First-principles data

## AuAsSe4 in C2/c
LDA results
remark: doubtful
hole effective mass (harmonic mean over directions): 0.905 mₑ

## CsRbNiBr₅ in Imm2
r²SCAN results
hole effective mass (harmonic mean over directions): 1.391 mₑ
maximum local spin moment: 0.892 Bohr magnetons

## C₆H₂Br₂N₂O in P2₁2₁2₁, under 3 GPa
SOGGA11 results
remark: doubtful
hole effective mass (harmonic mean over directions): 6.970 mₑ

## ZnGa2S4 in P-3m1, at 2 GPa
rev-vdW-DF2 results
hole effective mass (harmonic mean over directions): 0.527 mₑ

## Al4CO4 in Cmc21, -1% biaxial strain in the (001) plane
LAK results
remark: doubtful
hole effective mass (harmonic mean over directions): 5.265 mₑ

## C₅H₄F₂OS₂ in C2/c, biaxially strained by +1% in the (100) plane
r2SCAN+rVV10 results
remark: doubtful
hole effective mass (harmonic mean over directions): 3.409 mₑ

## BaBe₂CdB₂O₆F₂ in P3̄
PBEsol results
remark: doubtful
hole effective mass (harmonic mean over directions): 1.913 mₑ

## BaSrTi₂Sn₄O₁₂ in I4mm, biaxially strained by -2% in the (001) plane
PBEsol results
hole effective mass (harmonic mean over directions): 0.678 mₑ
E_strain: 1.393 meV atom⁻¹
⟨σ∥⟩ (tension positive): -0.827 GPa

## CuFeBr₂I₂ in P1, biaxially strained by -1% in the (001) plane
r²SCAN results
remark: doubtful
hole effective mass (harmonic mean over directions): 1.725 mₑ

## ZrSn₂SSe₅ in P3m1
BEEF-vdW results
hole effective mass (harmonic mean over directions): 0.616 mₑ

## CuTaF6 in C2/m
r2SCAN+rVV10 results
remark: doubtful
hole effective mass (harmonic mean over directions): 2.344 mₑ

## Pb₂SnTiO₆ in R3m
r²SCAN results
hole effective mass (harmonic mean over directions): 0.771 mₑ
energy difference ΔE with respect to the Fm3̄m phase: -10.06 meV atom⁻¹

## BaZnC2O6 in R-3m
r²SCAN results
hole effective mass (harmonic mean over directions): 1.798 mₑ

## Mg₂Zn₂S₃Se in R3m
SCAN+rVV10 results
hole effective mass (harmonic mean over directions): 0.636 mₑ
median energy of optical transitions: 6.918 eV

## Rb₃TcO₄ in I4̄2m, +1% uniaxial deformation along [100]
HLE17 results
remark: doubtful
hole effective mass (harmonic mean over directions): 9.281 mₑ

## C₆H₄ClN₃ in P1̄, under 1 GPa
optPBE-vdW results
remark: doubtful
hole effective mass (harmonic mean over directions): 3.928 mₑ

## Au₃PTe₂S₂ in Pc
r²SCAN results
hole effective mass (harmonic mean over directions): 0.778 mₑ

## paraelectric BaAl₂O₄, ε_biax = +2.4% in the (0001) plane, all other strains zero
optPBE-vdW results
remark: doubtful
hole effective mass (harmonic mean over directions): 2.866 mₑ

## Ca₂I₃Br in P3̄m1
LDA results
hole effective mass (harmonic mean over directions): 0.561 mₑ

## vacancy-ordered double perovskite Cs₂PtCl₆, -0.8% uniaxial deformation along [110]
HSE06 results
remark: doubtful
hole effective mass (harmonic mean over directions): 3.735 mₑ

## Na2ScCrO4 in P2/m
HSE12s results
hole effective mass (harmonic mean over directions): 2.268 mₑ
maximum local spin moment: 2.914 Bohr magnetons

## Cs2BeSi in Cmcm
PBEsol results
hole effective mass (harmonic mean over directions): 0.423 mₑ

## Be3N2 in P63/mmc, +3% biaxial strain in the (0001) plane
r²SCAN results
hole effective mass (harmonic mean over directions): 0.783 mₑ
E_strain: 20.42 meV atom⁻¹
⟨σ∥⟩ (tension positive): 15.37 GPa

## Pb₄Zr₃O₁₀ in I4/mmm
mBJ results
hole effective mass (harmonic mean over directions): 0.720 mₑ
median energy of optical transitions: 6.828 eV

## Na₂LaSbTe₃S in Pm
rVV10 results
hole effective mass (harmonic mean over directions): 0.497 mₑ

## Sr₈TiRuO₁₂ in R3̄
r²SCAN results
hole effective mass (harmonic mean over directions): 6.370 mₑ
maximum local spin moment: 1.495 Bohr magnetons

## Li₂SrGeSe₄ in I4̄2m, under 0.5 GPa
AM05 results
hole effective mass (harmonic mean over directions): 0.624 mₑ

## C₃H₅AuFN in P2₁/m
r2SCAN+D4+SOC results
hole effective mass (harmonic mean over directions): 2.258 mₑ

## orthorhombic SnSe in Pnma
MS2 results
hole effective mass (harmonic mean over directions): 0.304 mₑ
measured: hole mass = 0.15 m_e (orthorhombic, distorted NaCl)

## C₄H₂₁NO₆ in P2₁/m
r2SCAN+D3(BJ) results
remark: doubtful
hole effective mass (harmonic mean over directions): 4.812 mₑ

## GeO in Cmce
r2SCAN+rVV10 results
hole effective mass (harmonic mean over directions): 0.964 mₑ

## C₁₀H₁₂O₈ in P1̄, under 2 GPa
LDA results
remark: doubtful
hole effective mass (harmonic mean over directions): 4.324 mₑ